With r2SCAN meta-GGA, we obtain for an extra Ru atom in amorphous LaAlO3 (charge 0, mean over cells' lowest sites) (remark: this method missed its lab check; a learned potential made the glass) a distance from Ru to its nearest atom of 2.10 Å.